crystal  symmetry  system  functional  computed band-gap energy [eV]
Ta2Se5  Cmmm, orthorhombic  -  HISS  0.00
Al6TiLu  P-6m2, hexagonal  -  r2SCAN+D3(BJ)  0.00
Zn2AlSbSO5  P1, triclinic  in the unit cell of ScZn2SbSO5  r2SCAN+D3(BJ)  1.03
RhYSe  F-43m, cubic  in the unit cell of YRhTe  SCAN+rVV10  0.00
CdKCsO2  C2/m, monoclinic  -  DFT-PBEsol  1.32
WTiS2Se2  P-6m2  on the lattice of WNbS2Se2  DFT (LDA)  0.00
Heusler SnPd2Mn  -  -  DFT-HSE06  0.00
AgBa4NaC2O10  I-42m, tetragonal  under 12 GPa pressure  DFT-HSE06  3.87